{"compound": "As1 Rh1 Se1", "space_group": "P213", "method": "r2SCAN+D4", "cell volume per atom [A^3/atom]": 17.5}